Simulation summary

Calculations on the reaction Si-N + HCl → Si-Cl + H-N of one molecule with one Si-N bond in amorphous Si4O5N2 (mean over 3 typical bonds) with PBE0-D3(BJ) on r2SCAN+rVV10 geometries (remark: barely checked against measurements; a learned potential made the glass; probably about 0.2 eV too low, to judge by coupled cluster on molecules; many such bonds gave no path; at some sites the attacked bond doesn't fully break; at some sites a higher saddle may lie on the way) yield a transition state energy ETS (referenced to the free gas and pristine glass) of 1.29 eV and a barrier to reaction from the molecule's energetically most favourable state beside the bond of 1.29 eV.
Calculations on an O atom (bonded to 3 In at 2.03 to 2.07 Å) in a-InGaZnO (In:Ga:Zn = 3:2:1) (defect-free quenched configuration #4) with LAK on r2SCAN geometries (remark: such values missed their lab check; a learned potential made the glass) yield a C_Q (e²qQ/h) of ¹⁷O of 5.02 MHz.
Calculations on the gas-phase reaction Nb((CH3)3CN)(N(CH3)2)3 + SiH2Cl2 ⟶ Nb(SiH2ClNC(CH3)3)(N(CH3)2)3Cl, an addition with PW6B95-D3(BJ)//ωB97X-D3(BJ) (remark: not checked against measurements; a far lower saddle may exist) yield a H(TS) − H(separated reactants) at 298 K on the singlet (S = 0) surface of -20.9 kJ mol⁻¹.
With r2SCAN on r2SCAN+rVV10 geometries, we obtain for a C atom (bonded to O and Co, and to O of the surface; one of 2 alike) of intact adsorbed CoCp(CO)2 on bare monoclinic HfO2(001) (coverage 0.95 per nm²) (remark: the surface is metastable, as it has a lower form; a bond of the surface opens) a ground-state q_Bader(C) of 1.19 e and a spread of the C 1s initial-state shifts across like atoms (highest minus lowest) of 0.11 eV.
Calculations on N on Te's site in α-GeTe (R3m) with DD-RSH-CAM (remark: a charge may not be stable; a further charge may be stable; this method missed its lab check) yield a lowest stable charge state of -3 e.
Calculations on an added Ti atom in Ti5Si3 (P63/mcm) (having taken the site of one Si, which it pushed off) with RPBE + defect scattering theory (remark: not checked against measurements; only the initial slope, as a whole at.% may add far less; less reliable, as a host atom has left its site) yield an orientationally averaged specific residual resistivity (dilute limit) of 121 μΩ cm per at.%.
With ωB97M-V//ωB97X-D3(BJ), we obtain for gaseous GaH(hmds) (name: (bis(trimethylsilyl)amido)hydridogallium) (remark: not checked against measurements) an electron affinity (adiabatic) of 1.74 eV.
Calculations on L12 ScIr3 (Pm-3m) with r2SCAN + Boltzmann transport (remark: this method missed its lab check) yield a phonon-limited electrical resistivity at 295 K of 21.3 uOhm cm and a phonon-limited electrical resistivity at 373 K of 26.6 uOhm cm.
Calculations on the band of the bend of OH bonded to Hf (mixed with the torsion of OH bonded to Hf; one mode per cell) at the reacting site after the step O-HfBr3* + H2O → O-HfBr2(OH)* + HBr (earlier: HfBr4 binds at O-H and loses Br as HBr) on α-cristobalite SiO2(101) with 4.9 single silanols per nm² (1.6 nm² cell) with r2SCAN+rVV10 (remark: the product may have lower forms; less sure, as it couples to atoms that were held) yield a fraction of the band's vibrational character from the assigned motion of 35 %.
Calculations on the substitutional-interstitial Si-H pair (Si on the Mo site) in molybdenum (Im-3m, #229) (cell with 108 lattice sites, defect–defect distance 2.89 Å, 2 bridging host atoms, H 4-fold coordinated to Mo) with PBEsol on rescaled r2SCAN geometries (remark: not checked against measurements) yield a binding energy Eb (positive values indicate an attractive interaction) of 0.043 eV.
Calculations on Ge silicate Ge-O scission by OH⁻ (GeF3-OSi(OH)3 cluster, aqueous phase) (associative pathway, 3 additional explicit waters, etchant concentration 1 mol/L) with ωB97M-V/C-PCM//B3LYP-D4 (remark: this method missed its lab check) yield a Gibbs free energy of association of the separated reactants into the reactant complex at 25 °C of -33.3 kJ mol⁻¹, a free-energy difference at 25 °C (first intermediate, an adduct, minus separated reactants) of -71.7 kJ mol⁻¹, a G_rel of intermediate 2 (adduct, 25 °C, reference: reactants at infinite separation) of -147.3 kJ mol⁻¹, a free-energy change at 25 °C on going from the isolated reactants to the third transition state (formation of the Ge-O bond) of -128.4 kJ mol⁻¹, a ΔG(separated reactants → adduct IM3) at 25 °C of -138.8 kJ mol⁻¹ and a Gibbs free energy of the fourth intermediate (adduct) relative to the separated reactants at 25 °C of -101.5 kJ mol⁻¹.
With transition-state theory on RPBE-D3(0) on r2SCAN+rVV10 geometries, we obtain for one Br atom on free-standing graphene with a four-atom hole (one C and its three neighbours) (remark: not checked against measurements; bonds of the sheet break open; rough, by a factor of ten or more; no tunnelling) a log10 of the hopping rate in 1/s over the barrier through the sheet, from the landing position at 25 °C of -19.2 and a log10 of the hopping rate in 1/s over the barrier through the sheet, from the landing position at 400 °C of -2.1.